Calculations on YMnInTe3 in P2_1/m with r2SCAN+rVV10 yield a density of states effective mass for electrons of 1.2 m_0, an effective conduction band density of states (300 K) of 3.3e+19 per cm³, an energy offset of the next same-spin conduction band of 0.04 eV, a hole effective mass mp* of 0.39 m_0, a valence-band density-of-states effective mass of 0.62 m_0 and a valence-band effective DOS at room temperature of 1.2e+19 per cm³.
Calculations on oP10-CrB4 with DFT (r2SCAN) yield a ħω_p of 2.18 eV, an rms band velocity at the Fermi level of 4.34 ×10⁵ m/s, a bulk resistivity × electron mean free path of 47.3 ×10⁻¹⁶ Ω m², a minimum plasma energy ħω_p of 1.26 eV, a highest plasma frequency ωp in any direction of 2.77 eV and a ρ0λ along the best axis of 32.3 ×10⁻¹⁶ Ω m².
Calculations on La2Pt4AgAs3 in P-4m2 with DFT (r2SCAN) yield a volume per atom of 20 A^3/atom.
Calculations on MgPdAu in Cm with DFT (r2SCAN) yield a C11 of 179 GPa, a C12 of 109 GPa, a C13 of 80.9 GPa, a C22 of 169 GPa, a C23 of 94.7 GPa and a C33 of 206 GPa.
With r2SCAN+U, we obtain for Cs3Y3PuO8 in R-3m an energy separation between the spin-up and spin-down valence band maxima of 1.13 eV and an energy separation between the spin-up and spin-down conduction band minima of 0.25 eV.
With DFT (r2SCAN), we obtain for TbFe2B2 in I4/mmm (remark: 4f levels left out) a computed band-gap energy of 0.0 eV.
With r2SCAN+U, we obtain for Li3Mn(PO4)2 in C2/c a 3d-projected electron count per Mn site in the occupied bands of 4.9, an occupied Mn 3d band center relative to the valence band maximum of -3.53 eV, a 3p-projected electron count per P site in the occupied bands of 1.1, an occupied P 3p band center relative to the valence band maximum of -5.57 eV, a 2p-projected electron count per O site in the occupied bands of 5.1 and an occupied O 2p band center relative to the valence band maximum of -3.28 eV.
With GW (G0W0@r2SCAN), we obtain for Bi4SnTe7 in P-3m1 a computed smallest direct band-gap energy Eg,dir of 0.85 eV, a quasiparticle renormalization factor Z at the VBM of 0.76 and a CBM quasiparticle weight Z of 0.78.
Calculations on GaAlCl4 in Pnna with r2SCAN+rVV10 yield a 4s-projected electron count per Ga site in the occupied bands of 2.0, an occupied Ga 4s band center relative to the valence band maximum of -2.05 eV, a 4p-projected electron count per Ga site in the occupied bands of 0.7, a 3p-projected electron count per Al site in the occupied bands of 1.5, a 3p-projected electron count per Cl site in the occupied bands of 5.4 and an occupied Cl 3p band center relative to the valence band maximum of -2.24 eV.
With DFT (r2SCAN), we obtain for CaCuSn2 in Immm a bulk resistivity times mean free path along the axis where the product is largest of 36.0 ×10⁻¹⁶ Ω m².
Calculations on Zr2NbSe4 in C2/m with DFT (r2SCAN) yield a bulk resistivity times mean free path along the axis where the product is largest of 56.1 ×10⁻¹⁶ Ω m².
With DFT (r2SCAN), we obtain for YScMg4 in Immm a magnetization M of 0.0 Bohr magnetons per atom.
With hybrid DFT (HSE06), we obtain for C6H12N6O10Zn in P-1 a computed band-gap energy of 4.1 eV.
With DFT (r2SCAN), we obtain for Cs2CO3 in Pnma an energy offset between the first and second valence bands of 0.00 eV.
With DFT (r2SCAN), we obtain for Na16Ba6N in Im-3m a volume scaling exponent of the magnetic moment of 1.24 and a modulus of hydrostatic compression of 9.3 GPa.
Calculations on Mn2Te2Se in R-3m with r2SCAN+rVV10 yield a spectral width of the indefinite-permittivity range of 0.00 eV and a ⟨ε2^inter⟩ (800–2500 nm) of 24.
Calculations on Y3Ir2Ge3 in Cmcm with DFT (r2SCAN) yield a wavelength at the reflectance minimum of 560 nm and a minimum reflectance of the dip of 40 %.
Calculations on Ba6Ag5Sn in Immm with DFT (r2SCAN) yield an ε2 at 0.5 eV excluding the intraband (Drude) term of 33, an ε2 at 0.75 eV excluding the intraband (Drude) term of 32, an ε2 at 1 eV excluding the intraband (Drude) term of 27, an ε2 at 1.25 eV excluding the intraband (Drude) term of 16, an ε2 at 1.5 eV excluding the intraband (Drude) term of 11 and an ε2 at 2 eV excluding the intraband (Drude) term of 6.8.
With DFT (r2SCAN), we obtain for Ba3BiO6 in P2_1/c a Ba-5d N(EF) per eV per Ba atom of 0.032, a Bi-6s N(EF) per eV per Bi atom of 0.001, a Bi-6p N(EF) per eV per Bi atom of 0.003 and an O-2p N(EF) per eV per O atom of 0.60.
Calculations on Y3AlVS7 in P6_3 with DFT (r2SCAN) yield a volume per atom of 21 A^3/atom.
With DFT (r2SCAN), we obtain for Na2Cu2ZrS4 in C2/m an energy offset between the first and second valence bands of 0.37 eV.
With r2SCAN+U, we obtain for BaNiRu2O8 in C2/m a 5p-projected electron count per Ba site in the occupied bands of 5.9, an occupied Ba 5p band center relative to the valence band maximum of -12.13 eV, a 3d-projected electron count per Ni site in the occupied bands of 8.2, an occupied Ni 3d band center relative to the valence band maximum of -3.62 eV, a 4d-projected electron count per Ru site in the occupied bands of 5.4 and an occupied Ru 4d band center relative to the valence band maximum of -5.76 eV.
With r2SCAN+rVV10 shifted to the HSE06 gap, we obtain for SrHfBr6 in C2/m a refractive index nb at 589 nm of 1.96, a refractive index at 36° from [001] at a wavelength of 589 nm of 1.97 and a 589 nm refractive index along an indicatrix axis inclined at 19° to a of 1.99.
Calculations on C8H14MgN4O8 in P2_1/c with r2SCAN+rVV10 yield a 2p-projected electron count per C site in the occupied bands of 2.4, an occupied C 2p band center relative to the valence band maximum of -5.60 eV, a 2p-projected electron count per O site in the occupied bands of 5.0, an occupied O 2p band center relative to the valence band maximum of -3.68 eV, a 2p-projected electron count per N site in the occupied bands of 3.8 and an occupied N 2p band center relative to the valence band maximum of -5.22 eV.